First-principles data

With r²SCAN, we obtain for trigonal FeNi9Al2 (space group No. 164) a net moment of 0.6 μB/atom.